bare Cu(111), surface Cu atom (bonded to 9 Cu, and to Hf of the adsorbate; 0.2 Å below the adsorbate-free surface's top heavy atom) beside intact adsorbed HfCl4, coverage 1.14 per nm²
functional: r2SCAN on r2SCAN+rVV10 geometries
Bader charge of Cu (ground state): -0.39 e
Bader charge of Cu (with the core hole, counting its charge): 0.07 e